Calculated properties

compound & case & method & average Bi–S bond length [Å] & intermolecular d$_{min}$(S···H) [Å] & nearest H–H distance between neighbouring molecules [Å] & intermolecular d$_{min}$(C···H) [Å] & intermolecular d$_{min}$(Bi···S) [Å] \\
\hline
solid Bi(C7H14NS2)3 (C7H14NS2 has SMILES CCCCN(CC)C(=S)[S-]) & molecular crystal, space group P-1, 2 formula units per primitive cell & rev-vdW-DF2 & 2.835 & 2.64 & 2.00 & 2.61 & 3.27 \\